First-principles data

Task: estimate the HSE06 on r²SCAN geometries result for an O atom (bonded to 3 In and 1 Zn; 3.06 Å from the defect) at an O vacancy (charge +2; the missing O was bonded to 4 In and 1 Zn; nearest metals In at 2.3 Å, In at 2.3 Å, Zn at 2.4 Å, In at 2.4 Å and In at 2.5 Å) in amorphous In-Zn oxide (In:Zn = 2:1) (remark: such values missed their lab check; a learned potential made the glass).
Answer: quadrupole coupling C_Q of ¹⁷O -3.53 MHz

Q: What does HSE06 ΔSCF on r²SCAN geometries give for an In atom (neighbours O at 2.10, 2.10, 2.11, 2.14 and 2.28 Å; nearest metal In at 3.11 Å; 2.84 Å from the defect) at an O vacancy (charge +2; the missing O was bonded to 2 In and 1 Zn; nearest metals Zn at 2.3 Å, In at 2.3 Å, In at 2.8 Å, In at 3.1 Å and In at 3.2 Å) in amorphous 2:1:3 indium-gallium-zinc oxide (remark: not checked against measurements; a learned potential made the glass; without the cell's charged background, about 0.2 eV higher per unit of positive charge)?
A: The core-level In 3d binding-energy shift (relative to its element's mean in the defect-free film) is 0.37 eV.

Q: What does RPBE//rev-vdW-DF2 give for CH<sub>2</sub>CH* → CH<sub>2</sub>* + CH* on Al-terminated NiAl(100) (remark: not checked against measurements)?
A: The reaction energy (each species adsorbed separately) is -0.56 eV.

Task: estimate the r²SCAN+rVV10 result for the band of the bend of OH bonded to Si (the higher in wavenumber of 2 such; one mode per cell) at the reacting site before the step O-Hf(C5H5)2Cl* + H2O → O-Hf(C5H5)2(OH)* + HCl (earlier: HfCp2Cl2 binds at O-H and loses Cl as HCl) on α-cristobalite SiO2(101) with 4.9 single silanols per nm² (1.6 nm² cell) (remark: such values missed their lab check in r2SCAN+rVV10).
Answer: harmonic wavenumber 1023 cm-1 and harmonic wavenumber with D in place of H 781 cm-1

Task: estimate the HSE06 + transition-state theory with a kT/h prefactor result for a Si dangling bond (backed by three C) near the interface of SiO2 on 4H-SiC(1-100) (0.2 Å into the 4H-SiC from interface 1, total charge 0, reaction: Si• + HF → Si-F + H) (remark: one path at one site in one model; the released atom ends up bonded, not free; a higher saddle may be missing; not checked against measurements).
Answer: log10 of the zero-point-corrected forward rate per second (at 125 °C) 2.0 and log10 of the zero-point-corrected forward rate per second (at 400 °C) 6.7

Q: What does r²SCAN on r²SCAN+rVV10 geometries give for a C atom (in C2H5OZn; bonded to 3 H and C) of the adsorbed product of the step O-ZnEt* + N2O → O-Zn(OEt)* + N2 (earlier: ZnEt2 binds at O-H and loses Et as C2H6) on hydroxylated (0001) surface of wurtzite ZnO with 5.6 bridging OH groups per nm² (coverage 0.92 per nm²) (remark: the slab has an unscreened polarization field; the product may have lower forms)?
A: The Bader charge of C (ground state) is -0.02 e, the Bader charge of C (with the core hole, counting its charge) is -1.10 e and the adsorbate's gain of Bader electrons with the core hole (which overstates the charge transfer) is 0.14.

Q: What does transition-state theory with Eckart tunneling on PW6B95-D3(BJ)//ωB97X-D3(BJ) (ωB97X-V for some structures) give for gas-phase ligand exchange between W(CH<sub>3</sub>)<sub>6</sub> and AlH<sub>3</sub> to form WH(CH<sub>3</sub>)<sub>5</sub> and AlH<sub>2</sub>(CH<sub>3</sub>) (remark: not checked against measurements; overstated, as the saddle lies below the reactants)?
A: The log10 of the rate constant in cm³ molecule⁻¹ s⁻¹ (100 °C, high-pressure limit) is -10.7, the log10 of the rate constant in cm³ molecule⁻¹ s⁻¹ (200 °C, high-pressure limit) is -11.3, the log10 of the rate constant in cm³ molecule⁻¹ s⁻¹ (300 °C, high-pressure limit) is -11.6 and the log10 of the rate constant in cm³ molecule⁻¹ s⁻¹ (400 °C, high-pressure limit) is -11.8.

Task: estimate the rev-vdW-DF2//r²SCAN+rVV10 result for the reaction O-Ti(OiPr)3* + H2O → O-Ti(OH)(OiPr)2* + iPrOH (co-reactant's ligand exchange; following O-H* + Ti(OiPr)4 → O-Ti(OiPr)3* + iPrOH; the grafted Ti is bonded to two O and one OH of the surface) on hydroxylated monoclinic-phase ZrO<sub>2</sub>(001) at 7.5 bridging OH per nm² (1.07 nm² cell) (remark: r2SCAN+rVV10 missed its lab check on barriers; a lower path may exist; the barrier may be largely the molecule's release from another site).
Answer: activation barrier (from the adsorbed state) 1.43 eV, transition-state energy (relative to the separated reactants) 0.58 eV and reverse barrier (from the adsorbed products) 1.18 eV

Task: estimate the rev-vdW-DF2 result for the reaction CH3CH2OH* → CH2CH2OH* + H* on Rh(111) precovered with 1.3 hfac per nm² (1.57 nm² cell, hfac: hexafluoroacetylacetonate) (remark: not checked against measurements).
Answer: reaction energy (each species adsorbed separately) 0.09 eV

Q: What does r²SCAN+rVV10//rev-vdW-DF2 give for Cu(hfac)(vtms) adsorbed on Al-terminated θ-CuAl2(001) precovered with 5.5 C2H5 per nm² (1.83 nm² cell, hfac: hexafluoroacetylacetonate, vtms: vinyltrimethylsilane, SiC5H12) (remark: the same calculation in rev-vdW-DF2 missed its lab check on clean surfaces; the surface itself rearranges; it may split as it lands)?
A: The adsorption energy (negative if bound) is -0.90 eV.

Task: estimate the r²SCAN + one-dimensional multiphonon theory with HSE06 coupling result for H in an interstitial position in cubic zinc selenide (net spin 1 μB at charge 0 and 0 μB at charge -1) (remark: one charge is never the lowest (negative U); one vibration describes it poorly; from an extrapolated curve; other routes probably dominate; near or past the s-wave limit, so it only shows fast capture; such values missed their lab check badly, and real capture can be far faster).
Answer: direct multiphonon capture cross-section at 300 K (hole capture at charge -1) 5.5e-14 cm²

Q: What does B3LYP-D4/C-PCM give for the second intermediate in the aqueous oxidation of the Si-Si bond of SiF3-SiH2F (a cluster model of silicon) by H2O2 (3 further explicit waters, etchant at 1 mol/L, multistep oxidation; at this point: with the bond whole)?
A: The Si-Si distance (bond to the leaving group) is 2.358 Å.

Q: What does r²SCAN+rVV10 give for one Hf atom on a free-standing trigonal-prismatic (1H) MoSe<sub>2</sub> monolayer with two adjacent Se top-bottom pairs missing (remark: not checked against measurements; leaving the opening costs more; at its deepest site the atom has taken the place of one Mo, which it pushed off)?
A: The barrier to pass through the sheet from its deepest site is 1.46 eV.

Q: What does DFT (r2SCAN) give for Re dissolved in molybdenum monocarbide in P-6m2, #187 (rich limits set by the pure elements or spontaneous vacancies, ignoring other compounds) (remark: not checked against measurements)?
A: The equilibrium activation energy of diffusion as an interstitial, from its most stable site (Mo-rich) is 11.59 eV and the equilibrium activation energy of diffusion as an interstitial, from its most stable site (C-rich) is 12.02 eV.

Q: What does r²SCAN+rVV10 give for the ligand transfer F* + CF3COOH → CF3COO* + HF, which hands CF3COO to a top Li atom (originally bonded to 5 F) on LiF(100) surface (1.18 nm² cell) (remark: not checked against measurements; the ligand ends on another atom)?
A: The reaction energy (from the separated reactants to the separated products) is 0.26 eV.

Q: What does LAK on r²SCAN geometries give for an O atom (bonded to 2 Ga and 1 Zn; 2.88 Å from the defect) at an O vacancy with one H 4.3 Å away (charge +1; as H on metal; the missing O was bonded to 2 In and 1 Ga; the metals nearest to the vacant site are Ga at 1.9 Å, In at 2.4 Å, In at 2.9 Å, Zn at 3.3 Å and Zn at 4.0 Å) in amorphous InGaZnO4 of low density (4.75 g/cm³) (remark: such values missed their lab check; a learned potential made the glass)?
A: The quadrupole coupling C_Q of ¹⁷O is 4.33 MHz.

Task: estimate the PBE0-D3(BJ)//ωB97X-D3(BJ) result for the gas-phase abstraction Ru(MeCp)2 + H → Ru(cyclo[C(CH2)CHCHCHCH])(MeCp) + H2 (remark: the same calculation in ωB97M-V missed its lab check on activation energies).
Answer: activation enthalpy at 298 K (from separated reactants, doublet path) 19.0 kJ/mol

Q: What does ωB97M-V/SMD//B3LYP-D4 with no outer waters give for the [Ba(C<sub>2</sub>H<sub>7</sub>O<sub>7</sub>P<sub>2</sub>)(H<sub>2</sub>O)<sub>6</sub>]⁺ cation in water (dodecahedral, singlet, ligand bound by 2 phosphoryl O, protonated at alcohol O and phosphoryl O ×3; ligand, in any protonation state: 1-hydroxyethane-1,1-diphosphonate)?
A: The intrinsic atomic orbital charge on Ba is 1.82 e, the intrinsic atomic orbital charge on the 1-hydroxyethane-1,1-diphosphonate ligand is -0.88 e, the mean intrinsic atomic orbital charge per water ligand is 0.01 e and the intrinsic atomic orbital charge on the most positive H is 0.446 e.

Task: estimate the RPBE//r²SCAN+rVV10 result for the reaction O(surface) + Br2(g) → 2 Br(surface) + 1/2 O2(g) on initially clean rutile GeO<sub>2</sub>(110) with 2.8 O atoms per nm² each replaced by 2 Br atoms (1.07 nm² cell) (remark: not checked against measurements; sensitive to the slab's thickness).
Answer: mean reaction energy (from zero up to this coverage) 1.29 eV

Q: What does r²SCAN+rVV10 give for a Ni atom (bonded to 4 C, and to 3 Ru of the surface) of intact adsorbed NiCp2 on Ru(0001) (clean surface) (coverage 0.99 per nm²) (remark: partly dissociated, with a bond stretched by over 18%)?
A: The shortest bond length Ni-C is 1.96 Å, the longest bond length Ni-C is 2.27 Å, the shortest bond length Ni-Ru (to the surface) is 2.35 Å, the longest bond length Ni-Ru (to the surface) is 2.68 Å and the height above the adsorbate-free surface's top heavy atom is 1.8 Å.

Q: What does hybrid DFT (HSE06) give for near-interfacial O_i defect in an a-La<sub>2</sub>O<sub>3</sub>/a-SiO<sub>2</sub> stack (5.3 Å into the amorphous La2O3 from interface 1, bonded to 3 La + 1 O at charge +2, bonded to 4 La at charge -2) (remark: one site in one model; this method missed its lab check; includes rebonding)?
A: The mass-weighted displacement ΔQ between the charge states (+2/0) is 25.5 amu^½ Å.

Q: What does ωB97M-V//r²SCAN+rVV10 give for Sn(NMe2)4 adsorbed on bare rutile TiO2(110) (coverage 0.87 per nm², intact) (remark: not checked against measurements; depends on the slab's thickness; at best metastable, as a reacted form is lower in r2SCAN+rVV10)?
A: The adsorption energy (negative if bound) is -2.25 eV.

Q: What does r²SCAN+rVV10 give for the Bi monomer at an A step (square microfacet) on Re(0001) (remark: this method missed its lab check on metal adatoms)?
A: The adsorption energy at the step's foot, from the free atom (negative if bound) is -5.024 eV.

Q: What does r²SCAN+rVV10 give for BF<sub>3</sub> on aminated m-HfO<sub>2</sub>(001) (3.8 bridging NH<sub>2</sub> and 3.8 bridging OH per nm²) (coverage 0.95 per nm², intact) (remark: the surface is metastable, as it has a lower form)?
A: The shortest bond from adsorbate F to surface Hf is 2.46 Å, the shortest bond from adsorbate B to surface O is 1.46 Å, the shortest hydrogen bond (O-H···F, from the surface's H to the acceptor) is 1.67 Å and the largest change in B-F bond length on adsorption is 0.135 Å.